[HSE] Sr₂OIF in Cmme: theoretical smallest direct gap = 4.26 eV, theoretical E_gap with SO coupling = 4.22 eV, theoretical minimum direct band gap with spin-orbit coupling = 4.22 eV
[HSE] Tl₂AgVBr₆ in P1̄: theoretical smallest direct gap = 2.34 eV, theoretical E_gap with SO coupling = 2.24 eV
[HSE] IrO(Se₂O₅)(SeO₃) in Cc: theoretical smallest direct gap = 1.05 eV
[HSE] Cu₂MgSnSe₄ in P4̄2m: theoretical smallest direct gap = 0.64 eV, theoretical E_gap with SO coupling = 0.40 eV, theoretical minimum direct band gap with spin-orbit coupling = 0.56 eV
[HSE] Ni3PaO6 in R3: theoretical smallest direct gap = 1.63 eV, theoretical E_gap with SO coupling = 1.49 eV
[HSE] Na₃Bi₂MnSe₆ in P1̄: theoretical smallest direct gap = 0.55 eV, theoretical E_gap with SO coupling = 0.31 eV
[HSE] CeTi₄S₈ in R3̄m: theoretical smallest direct gap = 0.60 eV
[HSE] Cs₂CrCl₄ in I4/mmm: theoretical smallest direct gap = 2.19 eV
[HSE] BaMnSiSe4 in P21/m: theoretical smallest direct gap = 2.49 eV
[HSE] EuSiN₂ in I4̄2d: theoretical smallest direct gap = 2.75 eV
[HSE] KSnF₃ in P1̄: theoretical smallest direct gap = 4.38 eV, theoretical E_gap with SO coupling = 4.29 eV, theoretical minimum direct band gap with spin-orbit coupling = 4.37 eV
[HSE] V₂Cl₃F in C2/m: theoretical smallest direct gap = 4.27 eV
[HSE] ZnCl₂·3H₂O in P1̄: theoretical smallest direct gap = 5.94 eV, theoretical E_gap with SO coupling = 5.93 eV
[HSE] Al2Te2O7 in C2/c: theoretical smallest direct gap = 4.24 eV, theoretical E_gap with SO coupling = 4.21 eV, theoretical minimum direct band gap with spin-orbit coupling = 4.22 eV
[HSE] Cs2TcBr5Cl in I4mm: theoretical smallest direct gap = 2.78 eV
[HSE] CoNbTe₂ in P2₁/c: theoretical smallest direct gap = 0.33 eV
[HSE] Cs₂Ag₂PaSe₄ in C2/m: theoretical smallest direct gap = 2.01 eV
[GW (G0W0@r²SCAN)] CaNi(CO3)2 in R-3: theoretical smallest direct gap = 5.91 eV, theoretical E_gap with SO coupling = 5.84 eV, energy separation between the spin-up and spin-down valence band maxima = 0.27 eV, abs(E_CBM↑ − E_CBM↓) = 1.17 eV, QP weight at the VBM = 0.71, quasiparticle weight at the conduction band minimum = 0.71
[HSE] In₇Br₉ in Pa3̄: theoretical smallest direct gap = 2.03 eV, theoretical E_gap with SO coupling = 2.01 eV
[HSE] K₂Ac₂Hf₃O₁₀ in I4/mmm: theoretical smallest direct gap = 5.38 eV, theoretical E_gap with SO coupling = 5.29 eV, theoretical minimum direct band gap with spin-orbit coupling = 5.29 eV
[r²SCAN+U] YMnW₂O₈ in P1̄: theoretical smallest direct gap = 1.01 eV, theoretical E_gap with SO coupling = 0.96 eV
[HSE] Nd₂(CN₂)S₂ in C2/m (remark: 4f levels left out): theoretical smallest direct gap = 3.79 eV
[r²SCAN] Rb₅GdCr₄O₁₆ in P2/m: theoretical smallest direct gap = 2.76 eV
[HSE] ZnBeSe₂ in Cm: theoretical smallest direct gap = 3.50 eV, theoretical E_gap with SO coupling = 3.41 eV